crystal, symmetry, system, method, remark, volume [Å^3/atom]
SrCa2Te3, P-3m1, -, PBEsol, doubtful: it relaxed to a cell whose proportions differ from the given one's by over 8%, 32.7
Ga4Al2N4SbP, Cm, -1.5% equibiaxial strain in (100), SOGGA, -, 14.0
Pt2CuAl2, P3m1, -, PET-OMat-S (machine-learned potential), -, 16.0
chalcopyrite MgSiAs2, I-42d, at 1 GPa, r2SCAN, -, 23.0
Cs4BeBi2, R-3m, -, SG4, -, 50.9
ZrTa5Pt2, P-4m2, -, EAM (force field), -, 18.6
ordered In0.75Ga0.25, Pm-3m, -, optPBE-vdW, -, 26.3
ScPtPd2, P4/mmm, at a pressure of 5 GPa, r2SCAN, -, 15.3